Simulation summary

TiNb₄MoGa₂ (space group P4̄m2) was studied in r²SCAN, where its ρ_calc equals 8.16 g cm⁻³, its energy relative to competing phases equals 107 meV atom⁻¹, its E_coh equals 5.46 eV/atom and its electronic density of states at the Fermi level N(E_F) equals 1.24 per eV per atom. Within r²SCAN+rVV10, CuHgZnAlTe4 (space group I-4) is found to have a ρ_calc of 6.20 g cm⁻³, an energy relative to competing phases of 6 meV atom⁻¹ and an E_coh of 2.91 eV/atom. Sr₄Al₂Ir₂SbAsO₆ (space group P4mm) was studied in r²SCAN, where its ρ_calc equals 7.19 g cm⁻³, its energy relative to competing phases equals 62 meV atom⁻¹, its E_coh equals 5.54 eV/atom and its electronic density of states at the Fermi level N(E_F) equals 0.20 per eV per atom. Zn₂SiS₄ (space group I4̄) was studied in r²SCAN+rVV10, where its ρ_calc equals 3.46 g cm⁻³, its energy relative to competing phases equals 15 meV atom⁻¹ and its E_coh equals 3.79 eV/atom. LiAu₂ (space group R3̄m) was studied in r²SCAN, where its ρ_calc equals 13.71 g cm⁻³, its energy relative to competing phases equals 96 meV atom⁻¹, its E_coh equals 3.12 eV/atom and its electronic density of states at the Fermi level N(E_F) equals 0.26 per eV per atom. Within r²SCAN, Na₁₂Mg₈GeTe₁₂ (space group Im3̄) is found to have a ρ_calc of 3.53 g cm⁻³, an energy relative to competing phases of 70 meV atom⁻¹ and an E_coh of 2.72 eV/atom. Within GGA-PBEsol, ordered ScSe₀.₅S₀.₅ (space group R3m) is found to have a ρ_calc of 4.55 g cm⁻³, an energy relative to competing phases of 34 meV atom⁻¹ and an electronic density of states at the Fermi level N(E_F) of 0.16 per eV per atom. Zr₅Al₄ (space group P6₃/mcm) was studied in r²SCAN, where its ρ_calc equals 5.24 g cm⁻³, its energy relative to competing phases equals 64 meV atom⁻¹, its E_coh equals 5.21 eV/atom and its electronic density of states at the Fermi level N(E_F) equals 0.68 per eV per atom.